Computed values

Within r2SCAN, a C vacancy near the interface of SiO2 on the (0001) and (000-1) faces of 4H-SiC (C-terminated (000-1) 4H-SiC/SiO2 interface 2, site 3.1 Å from it on the 4H-SiC side, bonded to 4 Si) (remark: one site in one model; involves a charge that breaks a bond of the interface's own; the same calculation in HSE06 missed its lab check) is found to have an Et − Ev (-1/-2), 4H-SiC of 2.45 eV.